aluminum antimonide in P4_2/mnm / DFT-r2SCAN / lowest zone-centre optic mode frequency (negative when imaginary) 15.85 cm-1
gallium(III) arsenide, shear strain of +2.25% between the [001] and [110] directions / DFT-r2SCAN / lowest zone-centre optic mode frequency (negative when imaginary) 261.5 cm-1